DFT results

Q: What does HSE give for a neutral Sn vacancy (5-fold site) in Au6InSn3 [Cmc21] (40-atom cell)?
A: The density of states within about 0.4 eV of the Fermi level is 0.311 states/eV per atom.

Task: estimate the r2SCAN+rVV10 result for hexagonal Al3CuNb2 [P63/mmc, #194].
Answer: density of states within about 0.4 eV of the Fermi level 0.312 states/eV per atom

Task: estimate the r²SCAN result for tetragonal Bi3Sr7O2 [I4/mmm, #139] (remark: doubtful).
Answer: density of states within about 0.4 eV of the Fermi level 0.426 states/eV per atom

Q: What does HSE give for tetragonal Ta8Nb [I4/mmm, #139]?
A: The density of states within about 0.4 eV of the Fermi level is 1.116 states/eV per atom.

Task: estimate the HSE result for trigonal ordered In0.5Al1.5NP [P3m1, #156].
Answer: density of states within about 0.4 eV of the Fermi level 0.059 states/eV per atom

Task: estimate the TASK result for B(O) in hexagonal La5Si3O [P63/mcm, #193] (site fraction 1/4) (remark: doubtful: the run may have ended in a false, metastable or unconverged electronic or spin state).
Answer: density of states within about 0.4 eV of the Fermi level 0.413 states/eV per atom

Task: estimate the rev-vdW-DF2 result for orthorhombic Pb5Sn3Ru [Amm2, #38].
Answer: density of states within about 0.4 eV of the Fermi level 0.628 states/eV per atom

Task: estimate the r2SCAN+SOC result for monoclinic Nb5Ta6 [C2/m, #12].
Answer: density of states within about 0.4 eV of the Fermi level 1.309 states/eV per atom

Task: estimate the BEEF-vdW result for cubic Cu3SrO4 [Pm-3n, #223].
Answer: density of states within about 0.4 eV of the Fermi level 0.445 states/eV per atom

Q: What does r2SCAN+D3(BJ)-ATM give for Al substituting for Cu in Bi2CuO4 [I4/mmm] (1 in 5)?
A: The density of states within about 0.4 eV of the Fermi level is 0.089 states/eV per atom.

Q: What does HSE give for Ag(Pd) (site 1 of 2) in tetragonal AuPd5Sr8 [I-4, #82] (with 10% silver)?
A: The density of states within about 0.4 eV of the Fermi level is 0.446 states/eV per atom.

Task: estimate the r²SCAN result for tetragonal Co2SrP4 [I4/mmm, #139].
Answer: density of states within about 0.4 eV of the Fermi level 0.518 states/eV per atom

Q: What does HSE give for Pt(Au) (site 1 of 4) in rhombohedral Sn6InCuAu4 [R3, #146] (site fraction 1/8)?
A: The density of states within about 0.4 eV of the Fermi level is 0.332 states/eV per atom.

Q: What does MS-PBEl give for a neutral Zr-on-Ta antisite (site 1 of 3) in ZrTaC2 [P3m1] (36-atom cell)?
A: The density of states within about 0.4 eV of the Fermi level is 0.255 states/eV per atom.

Q: What does LDA give for vanadium replacing In in B1 InSe (with 25% vanadium)?
A: The density of states within about 0.4 eV of the Fermi level is 0.559 states/eV per atom, the spin polarisation near the Fermi level is 39.72 %, the net spin moment of the cell is 3.136 μB and the largest spin moment on one atom is 2.574 μB.

Task: estimate the LDA result for Mn(Nb) (site 2 of 2) in α-Nb2C [Pnma, #62] (site fraction 1/16).
Answer: density of states within about 0.4 eV of the Fermi level 0.490 states/eV per atom, spin polarisation near the Fermi level -0.66 %, net spin moment of the cell 0.644 μB and largest spin moment on one atom 0.749 μB

Task: estimate the r2SCAN+rVV10+SOC result for a neutral Se-on-S antisite (next to 2 Ta and 1 W) in Ta3WS6Se2 [Imm2] (24-atom cell).
Answer: density of states within about 0.4 eV of the Fermi level 0.458 states/eV per atom

Q: What does HSE give for Zn(Cu) in monoclinic CuPd6As [C2/m, #12] (site fraction 1/4)?
A: The density of states within about 0.4 eV of the Fermi level is 0.381 states/eV per atom.

Q: What does r²SCAN give for Ni(Ir) in rhombohedral GaIr3La2 [R-3m, #166] (site fraction 1/12)?
A: The density of states within about 0.4 eV of the Fermi level is 0.524 states/eV per atom.

Task: estimate the r²SCAN result for Mn2IrCo2NiGa2 [P-4m2].
Answer: density of states within about 0.4 eV of the Fermi level 0.424 states/eV per atom, spin polarisation near the Fermi level 30.26 % and largest spin moment on one atom 3.426 μB

Q: What does v2-sregTM give for Ir(W) in cubic Al12W [Im-3, #204] (site fraction 1/4) (remark: doubtful)?
A: The density of states within about 0.4 eV of the Fermi level is 0.293 states/eV per atom.

Task: estimate the HSE06+D3(BJ) result for monoclinic SnTaS4 [P21/m, #11].
Answer: density of states within about 0.4 eV of the Fermi level 0.187 states/eV per atom

Q: What does SCAN+rVV10 give for orthorhombic GaY [Cmcm, #63]?
A: The density of states within about 0.4 eV of the Fermi level is 0.742 states/eV per atom.

Q: What does GGA-PBEsol give for In(Ti) in CsCl-type CoTi (site fraction 1/16)?
A: The density of states within about 0.4 eV of the Fermi level is 1.082 states/eV per atom, the spin polarisation near the Fermi level is 11.74 %, the net spin moment of the cell is 11.22 μB and the largest spin moment on one atom is 0.836 μB.